1. WTi$_{7}$Si$_{5}$Ge$_{3}$ (No. 6), neutral Ti monovacancy (V$_{\mathrm{Ti}}$) (site 3 of 7), 32-atom supercell: DFT (r2SCAN) DOS near E$_{F}$ (about ±0.4 eV) 0.561 states/eV per atom
2. germanium diarsenide (No. 55), 2D sheet, 1 layer thick: TM electron affinity χ 3.90 eV
3. TiVSn$_{2}$Se$_{8}$ (No. 1), substitutional As on the Se site (As$_{\mathrm{Se}}$) (site 6 of 8), 1 of 16 replaced: PBEsol+DMFT largest paramagnetic-state d-shell local moment at long times 1.471 μB, largest equal-time local magnetic moment of any d shell 2.200 μB
4. magnesium aluminate (No. 63), substitutional Pt on the Al site (Pt$_{\mathrm{Al}}$), 1 of 12 replaced: TASK M$_{tot}$ per cell 0.996 μB, maximum spin magnetic moment on a single atom 0.637 μB
5. BaNi2Ge (R-3m), (11-20) surface, 4.1 Å film: r2SCAN+rVV10 (remark: doubtful) DOS near E$_{F}$ (about ±0.2 eV) 0.447 states/eV per atom
6. EuCuGa3 (I4mm), (100) surface, 4.2 Å film: HISS (remark: not the ground state) calculated VBM–CBM gap 0.00 eV
7. LaScO4 (Cm): DFT (r2SCAN) energy at which optical absorption first reaches 10 per micrometre 4.282 eV, reflectivity at 589 nm 13.94 %, refractive index n (λ = 589 nm) 2.192, extinction coefficient at 589 nm 0.000, refractive index n (λ = 193 nm) 2.469, extinction coefficient at 193 nm 1.024
8. ordered PtS$_{1.5}$Se$_{0.5}$, substitutional Rh on the Pt site (Rh$_{\mathrm{Pt}}$) (site 3 of 3) in a sheet, 1 of 12 replaced: DFT (r2SCAN) cell length a 3.568 Å, lattice constant b 12.40 Å, vertical distance between the top and bottom atoms 2.865 Å, ⟨d$_{NN}$⟩ (dopant site, 6-fold coordination) 2.419 Å, areal strain based on area per atom -0.154 %
9. ordered Ga$_{0.375}$Al$_{0.625}$As$_{0.75}$Sb$_{0.25}$ (No. 8), substitutional Te on the Sb site (Te$_{\mathrm{Sb}}$) (next to 3 Al and 1 Ga), 1 of 6 replaced: DFT (PBEsol) (remark: doubtful) ΔE$_{sub}$ 0.01 eV
10. AgIBr$_{2}$ (No. 12): DFT (r2SCAN) closest atom–atom distance 2.740 Å
11. Pd$_{3}$AuCu (001) surface (No. 15), 4.5 Å slab: BLYP (remark: doubtful: it includes the strain energy of another functional's geometry) surface formation energy 0.86 J/m²
12. CdCN2 (R-3m), Mo substituting for Cd, 1 in 8: r2SCAN+D3(BJ) (remark: doubtful: the moment doesn't fit the electron count, so bands are partly filled on this k-mesh) M$_{tot}$ per cell 2.124 μB, maximum spin magnetic moment on a single atom 1.723 μB